Calculated properties

| formula | symmetry | system | method | remark | result |
|---|---|---|---|---|---|
| gaseous RuCp(CO) | - | name: carbonyl(cyclopentadienyl)ruthenium | binary-encounter-Bethe (BEB) theory on G0W0 levels//ωB97X-D3(BJ) | not checked against measurements | Maxwellian EII rate coefficient at kT_e = 2 eV 1.7e-15 m³/s; Maxwellian EII rate coefficient at kT_e = 3 eV 8.9e-15 m³/s; Maxwellian EII rate coefficient at kT_e = 5 eV 4.2e-14 m³/s; Maxwellian EII rate coefficient at kT_e = 10 eV 1.8e-13 m³/s |
| amorphous InZnO_x (In/Zn = 1/2) | - | Zn atom (bonded to 4 O at 1.95 to 2.03 Å), pristine, quenched model 5 | HSE06 on r2SCAN geometries | such values missed their lab check; a learned potential made the glass | ⁶⁷Zn NMR quadrupolar coupling parameter C_Q 22.9 MHz |
| Ta solute at the Σ5 (310)[001] STGB in bcc W | - | substitutional at W site, 1.26 solute atoms/nm² | r2SCAN | - | shortest Ta–W interatomic distance 2.71 angstrom; Bader-analysis charge state of the tantalum solute (negative = electrons gained) 0.82 e; solute-induced expansion normal to the boundary (relative to the clean boundary) 0.02 angstrom |
| cubic molybdenum | Im-3m | (100) cleavage with As replacing Mo atoms at the fracture plane, As areal density 2.52 nm⁻², i.e. 1 per 4 in-plane primitive cells, uncharged cell, interlayer spacing 1.58 Å at the cut | r2SCAN | not checked against measurements; r2SCAN probably overstates the clean faces' magnetism | change in the work of rigid separation from the pure host value, per arsenic atom -2.77 eV; maximum traction under rigid separation 37.6 GPa; peak traction change Δσ_max/σ_max,0 relative to the pure crystal -12.4 % |
| a-HfSiO4 | - | reaction Si-O + H2S → Si-SH + H-O of one molecule with one Si-O bond, for cleavage of an individual 1.63 Å Si–O bond chosen for a low-lying transition state, target Si bearing 4 O, departing O shared by 1 Si and 1 Hf, bridging angle 121° | r2SCAN+rVV10 | this method missed its lab check on reaction energies; a learned potential made the glass; other bonds change too; the search is unsure in glasses with a metal | ΔG_rxn (25 °C, each gas at 1 bar) 0.83 eV; ΔG_rxn (400 °C, each gas at 1 bar) 1.44 eV; ΔG_rxn (900 °C, each gas at 1 bar) 2.19 eV |
| BaTiO3 perovskite (1 W_Ti + 1 Ba vacancy per 8 f.u.) | - | most stable configuration found, fully relaxed (zero stress), space group R3m, a ≤ b ≤ c in pseudocubic setting, single domain, clamped, 0 K | r2SCAN+rVV10 with PBEsol's Born charges and ε∞ | this method missed its lab check; the cell is polar, so this may be a frozen ferroelectric's response | mean static dielectric constant ε_0 113; total (electronic + ionic) dielectric constant along a 113; static dielectric tensor component ε_bb 113; static dielectric constant along c 113 |
| (111)-oriented polar orthorhombic ZrO2 (space group Pca2_1) between short-circuited (0001)-oriented ruthenium electrodes | - | 6 cation planes thick, hcp Ru strained to fit the film, abrupt single-domain model, polarization counted from cubic fluorite, with 1/2 H added for each outermost cation at its top interface, polarized away from the top interface | PBEsol on r2SCAN+rVV10 geometries | not checked against measurements | ΔΦ_Bn (top interface, vs. stoichiometric interface) 0.06 eV |
| reaction HCl* → Cl* + H* on Al-terminated γ-TiAl(110) precovered with 11.0 Cl per nm² | - | simulation cell of 1.37 nm² in the surface plane | harmonic transition-state theory on rev-vdW-DF2 | this method missed its lab check on clean surfaces' barriers; the layer has a lower arrangement that the search missed; the surface itself rearranges; counts from the reactant's rearranged layer; the top may be too high, as its layer is in a higher form than the reactant's; may include a further rebuilding of the surface; the layer is metastable | base-10 logarithm of the reaction probability per incident gas molecule at 300 °C, if not blocked by the layer -19.3 |
| zinc-blende InP | F-43m | interstitial N, neutral, 1 unpaired electron, 1e20 defects/cm³, 300 K, relaxation-time approximation | HSE06 (partly with r2SCAN force constants) + T-matrix and Boltzmann transport | the same calculation in r2SCAN missed its lab check; leaves out scattering by the defect's spin or reorientation; from a small supercell, whose images affect the defect strongly; rough, as an atom is too loosely held to be harmonic | 50% accumulation frequency of the lattice thermal conductivity 1.2 THz; MFP below which phonons contribute 50% of the lattice thermal conductivity 310 nm |
| breaking of the Hf–O bond of cluster Hf(OH)3–OY(OH)2(H2O) (model of doped or mixed HfO2) by HF2⁻ ions in water | - | 3 extra explicit H2O, [etchant] = 1 M, incoming ligand coordinates to the metal first | LC-ωPBE-D3(BJ)/SMD//B3LYP-D4 | this method missed its lab check; the metal has fewer neighbors than in many solids, so may react far more easily than its film; the metal may hold too few waters; ωB97M-V's barriers on metals are below measured ones; forms with a further bridge, which can be much lower, were left out | ΔG‡(25 °C, largest rise from reactants or any earlier minimum) 73.2 kJ/mol; log10 k (Eyring, per bond, k in s⁻¹, 25 °C, 1 M etchant) 0.0 |
| HfO2 on InGaZnO4 (both amorphous) | - | O atom (bonded to 1 Ga at 1.84 Å and 2 In at 2.11 to 2.26 Å; 1.5 Å from the defect's centre; 5.0 Å into the amorphous InGaZnO4 from the interface) at interstitial H (charge +1; 4.0 Å into the amorphous InGaZnO4 from the interface) in a stack | PBEsol ΔSCF on HSE06 geometries | atoms' shifts narrowly missed their lab check; one small model of the interface | O 1s core-level shift relative to the same atom in the defect-free structure 0.54 eV; initial-state contribution to the O 1s core-level shift relative to the same atom without the defect 0.53 eV; final-state (screening) contribution to the O 1s binding energy shift relative to the same atom in the defect-free structure 0.01 eV |
| P21/c Hf0.5Zr0.5O2 with 3.12% of the cations replaced by Mg and 6.25% by Ta | - | zero stress, one Zr15Hf14Ta2MgO64 special quasirandom structure (SQS) | LDA | - | ⟨ε^S⟩, static relative permittivity 18.9; lowest principal low-frequency permittivity at constant strain, electronic plus ionic 15.4; middle principal static relative permittivity at fixed strain 19.6; highest principal static k value at fixed strain 21.6 |
| interstitial O atom in the vicinity of the a-SiO2/a-InGaZnO4 interface | - | in a-InGaZnO4, 5.7 Å from interface 1, bonded to 1 In, 1 O and 1 Zn for q = +2, to 2 Ga, 1 In and 1 Zn for q = -2 | r2SCAN | one site in one model; the defect moves or rebonds away from this site; its depth differs with its charge; the same calculation in HSE06 missed its lab check | defect effective U parameter centered on charge state 0 1.01 eV |
| In_6 adsorbed on C54-phase TiSi2(001), clean surface | - | unreacted with the surface | PBEsol | the same calculation in r2SCAN+rVV10 missed its lab check; the thin slab distorts; the surface is metastable, as it has a lower form | E_upright/heaped − E_flat -0.04 eV |
| wurtzite GaN | P63mc | In on Ga's site next to a vacancy of Ga, charge -3, atom: Ga with 4 N at 1.84 to 1.99 Å, 3.1 Å from the defect | HSE06 ΔSCF on r2SCAN geometries | such values missed their lab check, which had only other elements | Ga 2p core-level shift relative to the perfect crystal -1.50 eV |
| the aqueous cleavage of the Si-N bond of Si(NHSiH3)(NH2)2-NHSiH3 (a cluster model of silicon nitride) by H2F3⁻ | - | 3 further explicit waters, etchant at 1 mol/L, associative path | ωB97M-V/C-PCM//B3LYP-D4 | this method missed its lab check | relative Gibbs energy of the pre-reactive complex (25 °C, separated reactants as zero) 15.6 kJ/mol; free energy of the Si–F bond-forming transition state TS1 relative to the isolated reactants at 25 °C 38.6 kJ/mol; G_rel of the 1st intermediate (adduct, T = 25 °C, referenced to separated reactants) -27.0 kJ/mol; G(TS2, 2 H transfers) − G(separated reactants) at 25 °C -7.6 kJ/mol; Gibbs free energy of the second intermediate (adduct) relative to the separated reactants at 25 °C -37.3 kJ/mol; Gibbs energy of the third activated complex (Si-F bond forming) minus the summed Gibbs energies of the individual reactants at 25 °C 15.9 kJ/mol |
| zinc blende boron nitride | - | vacancy–C complex (Vac_B–C_N), charge state 0, C_3v symmetry | RPBE at r2SCAN's lattice | - | average distance between the defect C atom and 3 neighboring B atoms 1.553 angstrom |
| ZrSiO4 | I41/amd | F on O's site next to a vacancy of Si, charge 0, spin 1/2, about Cs symmetry, nucleus: Si with 4 O at 1.62 to 1.64 Å, 4.33 Å from the atom with the most spin, mean of 2 alike | HSE06 | the isotropic part lacks core polarization | ²⁹Si HFC A_xx (principal value of smallest magnitude) 0.31 MHz; ²⁹Si principal hyperfine coupling constant (intermediate in magnitude) 0.68 MHz; largest-magnitude principal value of the ²⁹Si hyperfine tensor 0.72 MHz |
| a-GeS2 | - | one HCl molecule, energetically preferred site in one glass model, centered 3.56 Å from the nearest atom of the unperturbed network, closest approach H–S at 2.37 Å | rev-vdW-DF2 on r2SCAN+rVV10 geometries | not checked against measurements; a learned potential made the glass; for the intact gas, which may also react with the glass | gas insertion energy E_ins (w.r.t. the free gas, negative for binding) -0.47 eV |
| baddeleyite (zirconium dioxide) | - | vacancy–Ta complex (Vac_O–Ta_Zr), charge 0, spin 1/2, on the O site with 4 Zr at a mean 2.21 Å, about C1 symmetry, nucleus: Zr with 6 O at 2.04 to 2.31 Å, 3.32 Å from the atom with the most spin | PBEsol on HSE06 geometries | hardly checked against measurements for such a metal; the isotropic part lacks core polarization | anisotropic component (A∥ − A_iso)/2 of the ⁹¹Zr hyperfine tensor 2.35 MHz |
| a-SiO2 terminated by OH at an areal density of 4.1 nm⁻² | - | band of the bend of OH bonded to Si (mixed with the motion of the slab's own bonds; the higher in wavenumber of 2 such; one mode per cell) at the reacting site before the step O-H* + SiCl4 → O-SiCl3* + HCl, lateral cell size 1.5 nm² | PBEsol | not checked against measurements; one small patch, and a learned potential made the glass; less sure, as it couples to atoms that were held; rough, from few k-points | I_IR per cell (in-plane, x + y) 280 km/mol |
| reconstructed amorphous Al2O3 with F | - | recoil ejection of Al from the surface, outward kick perpendicular to the surface on the Al atom (3 Al-O plus 1 Al-F surface bonds, 2.74 Å below the top atom), 1.11 nm² supercell at 0 K | r2SCAN molecular dynamics | not checked against measurements; it probably comes clear as an ion, and the cost of making it neutral is counted; a learned potential made the glass | outward kinetic energy of the emitted aluminum atom far from the surface, estimated for a recoil of 20.64 eV 0.61 eV |
| amorphous InGaZnO4 of low density (5.53 g/cm³) | - | O atom (of a hydroxyl; neighbours Zn at 1.98 Å (which has 4 O), In at 2.15 Å (5 O), In at 2.49 Å (6 O); H at 1.020 Å; 1.02 Å from the defect) at interstitial H (charge +1; as a hydroxyl; nearest metals Zn at 2.3 Å, Ga at 2.5 Å, In at 2.6 Å, Zn at 2.8 Å and In at 2.9 Å), 1 eV broadening, energy scale calibrated to ZnO's measured peak | r2SCAN with half a core hole | such values missed their lab check; a learned potential made the glass | oxygen K-edge photoabsorption onset (defined by σ reaching 0.25 Mb) 533.19 eV; E_centroid (O K-edge XAS, 528–548 eV) 540.10 eV; energy position of peak 1 of 3 in the O K-edge X-ray absorption near-edge structure 534.7 eV; O K-edge NEXAFS peak energy (2nd peak out of 3) 537.0 eV; O K-edge XANES peak position (peak 3 of 3) 541.8 eV |
| Si0.5Ge0.5(100)-(2×1):H surface with one H bonded to each dimer atom | - | recoil ejection of SiH from the surface, kick 50° from the outward normal at a random open azimuth to the group SiH as a whole, which has 3 Si-Ge bonds to the surface and whose Si lies 1.47 Å below the highest atom, 1.22 nm² cell at 0 K | r2SCAN molecular dynamics | not checked against measurements | estimated kinetic energy of outward center-of-mass motion of escaped SiH2 for a recoil of 8.626 eV 0.19 eV; estimated kinetic energy of outward center-of-mass motion of escaped SiH2 for a recoil of 9.1 eV 0.13 eV; estimated kinetic energy of outward center-of-mass motion of escaped SiH for a recoil of 9.6 eV 0.32 eV; estimated kinetic energy of outward center-of-mass motion of escaped SiH2 for a recoil of 12.6 eV 0.94 eV; estimated kinetic energy of outward center-of-mass motion of escaped SiH2 for a recoil of 14.66 eV 1.50 eV |
| zinc(II) oxide | - | Si–Ag complex (Si_Zn–Ag_Zn), charge +2, spin 1/2, about C1 symmetry, nucleus: Zn with 4 O at 1.96 to 2.02 Å, 2.95 Å from the atom with the most spin | HSE06 | the isotropic part lacks core polarization | ⁶⁷Zn isotropic hyperfine interaction A_iso -6.02 MHz; ⁶⁷Zn dipolar hyperfine coupling T (A∥ = a_iso + 2T) -0.82 MHz |
| amorphous InZnO_x (In/Zn = 1/3) | - | O atom (bonded to 4 Zn; 3.33 Å from the defect) at an O vacancy with one H 3.9 Å away (charge -1; as H on metal; the missing O was bonded to 1 In and 3 Zn; the metals nearest to the vacant site are Zn at 1.5 Å, Zn at 1.7 Å, Zn at 1.8 Å, Zn at 2.6 Å and Zn at 2.9 Å) | r2SCAN | not checked against measurements; a learned potential made the glass; metals trap two of the electrons, and in HSE06 such forms are almost never as stable as charge +1; without the cell's charged background, about 0.2 eV higher per unit of positive charge; with the core hole its sign may differ | initial-state ΔBE(O 1s) vs. the O mean in the defect-free film -0.28 eV; O 1s BE shift (initial state only, same atom, defective minus pristine) 0.08 eV |
| aluminum nitride | - | Li–Ca complex (Li_Al–Ca_Al), charge -2, spin 1/2, about Cs symmetry, nucleus: N with 3 Al at 1.82 to 1.83 Å and 1 Li at 1.98 Å, 3.07 Å from the atom with the most spin, mean of 2 alike | r2SCAN on HSE06 geometries | - | ¹⁴N nuclear quadrupole coupling constant -0.52 MHz; Voronoi spin population of the atom 0.034 electrons |
| titanium-doped tetragonal-phase ZrO2 (P42/nmc), doping level 12.5% of cation sites | - | -2% biaxial strain relative to the polar phase's (001) plane, lowest-energy orientation for this phase, one Zr28Ti4O64 SQS cell | LDA | the same calculation in r2SCAN+rVV10 missed its lab check | energy above the polar Pca2_1 film 3.9 meV per formula unit |
| 4H-silicon carbide | - | O–Cl complex (O_i–Cl_C), 4H polytype, charge -1, on the C site with 4 Si at 1.89 Å, atom: Cl with 4 Si at 2.08 to 2.55 Å and 1 O at 2.31 Å, part of the defect | r2SCAN | - | ground-state Bader charge of Cl -0.91 e |
| non-crystalline In–Ga–Zn oxide with [In]:[Ga]:[Zn] = 1:4:1 | - | Ga atom (bonded to 4 O; 3.53 Å from the defect) at an O vacancy holding one H (charge -1; as H on metal; the missing O was bonded to 1 In and 2 Ga; nearest metals Ga at 1.8 Å, Ga at 2.0 Å, In at 2.5 Å, Zn at 3.3 Å and Ga at 3.4 Å) | r2SCAN | such values missed their lab check; a learned potential made the glass; it may ionize in a larger cell; metals trap two of the electrons, and in HSE06 such forms are almost never as stable as charge +1 | ⁷¹Ga quadrupolar coupling constant C_Q -20.9 MHz; EFG asymmetry parameter η 0.41 |
| H transport along the Σ9 (221) symmetric [1-10]-tilt grain boundary in face-centered cubic Ir | - | - | PBEsol | the same calculation in r2SCAN missed its lab check | activation energy Q for diffusion parallel to [1-10], incl. any defect formation 0.18 eV; activation energy Q for diffusion parallel to [11-4], incl. any defect formation 0.97 eV; change in diffusion activation energy from bulk to boundary (direction of lowest activation energy) -0.25 eV; activation energy in the easiest direction minus the bulk value, plus the segregation energy -1.07 eV |
| isolated W atom adsorbed on Ru(0001) covered by two pseudomorphic Pd overlayers | - | - | r2SCAN+rVV10 | this method missed its lab check on metal adatoms; the added element's arrangement is assumed | energy of adsorption from the free atom (negative for stable adsorption) -4.735 eV |